{"formula": "orthorhombic Ir2O7Sr", "sg": "Imma, no. 74", "xc": "r²SCAN", "shear modulus [GPa]": 62, "elastic modulus (E) [GPa]": 158}
{"formula": "cubic VW3", "sg": "Fm-3m, no. 225", "xc": "PBEsol", "average volume per atom [Å3/atom]": 15.0}